DFT-r2SCAN gives CaAgCoAs2 (I-4m2) (under biaxial strain of -0.5% in the (001) plane) an electronic density of states near the Fermi level (within about 0.4 eV) of 0.460 states/eV per atom and a largest atomic spin magnetic moment of 1.743 μ_B. LAK predicts that Pt8Ge3Si (P-6m2) has an electronic density of states near the Fermi level (within about 0.4 eV) of 0.379 states/eV per atom. DFT (LDA) predicts that Y2Bi2SbCl (P3m1) has an electronic density of states near the Fermi level (within about 0.4 eV) of 0.716 states/eV per atom. DFT-PBEsol predicts that Hf4Zr4C3N5 (Cm) (+5.4% shear strain between [100] and [010]) has an electronic density of states near the Fermi level (within about 0.4 eV) of 0.259 states/eV per atom, an E_strain of 23.45 meV atom⁻¹ and a stress in shear of 11.69 GPa. GFN1-xTB (tight binding) gives Pt2SSe3 (C2/m) an electronic density of states near the Fermi level (within about 0.4 eV) of 0.235 states/eV per atom and a configurational energy (Pm ordering taken as zero) of 48.50 meV atom⁻¹. DFT (LDA) gives OsRh3B8 (Amm2) (under biaxial strain of -2.4% in the (001) plane) an electronic density of states near the Fermi level (within about 0.4 eV) of 0.423 states/eV per atom, an E_strain of 20.18 meV atom⁻¹ and a mean in-plane stress (negative in compression) of -15.80 GPa. optB88-vdW predicts that Ta3CN2 (C2/m) (+0.5% uniaxial strain along [100]) has an electronic density of states near the Fermi level (within about 0.4 eV) of 0.360 states/eV per atom. SCAN gives Hf6C5 (C2/m) (under biaxial strain of +2.4% in the (001) plane) an electronic density of states near the Fermi level (within about 0.4 eV) of 0.223 states/eV per atom. SCAN predicts that Al3B3N5As (P3m1) (on the lattice of Al3B3N5P) (remark: doubtful: the cells may differ in a second way, such as a distortion that only some of them made, so their differences needn't come from the stated change) has an electronic density of states near the Fermi level (within about 0.4 eV) of 0.110 states/eV per atom. rSCAN gives Nb3WO8 (Cmmm) (at 12 GPa) an electronic density of states near the Fermi level (within about 0.4 eV) of 0.402 states/eV per atom. DFT-r2SCAN predicts that Co3IrSiGe (Pm) has an electronic density of states near the Fermi level (within about 0.4 eV) of 0.609 states/eV per atom, a spin polarisation near the Fermi level of -40.99 % and a largest atomic spin magnetic moment of 1.510 μ_B. DFT (LDA) predicts that WMoSe2Te2 (P2_1/m) (uniaxially strained by +2.25% along [100]) has an electronic density of states near the Fermi level (within about 0.4 eV) of 0.350 states/eV per atom. DFT (LDA) predicts that TaNb5N6 (C2/m) (with the lattice vectors of TaMo5N6) has an electronic density of states near the Fermi level (within about 0.4 eV) of 0.282 states/eV per atom. DFT-PBE predicts that Mn3Co3S8 (R-3m) has an electronic density of states near the Fermi level (within about 0.4 eV) of 0.597 states/eV per atom, a spin polarisation near the Fermi level of 16.47 % and a largest atomic spin magnetic moment of 2.858 μ_B. DFT-PBEsol gives Cr2AgTe4 (Fd-3m) an electronic density of states near the Fermi level (within about 0.4 eV) of 0.326 states/eV per atom, a spin polarisation near the Fermi level of 37.93 % and a largest atomic spin magnetic moment of 2.896 μ_B. DFT-PBEsol predicts that NbSn3S7Se (P3m1) (with the lattice vectors of NbMo3S7Se) has an electronic density of states near the Fermi level (within about 0.4 eV) of 0.468 states/eV per atom.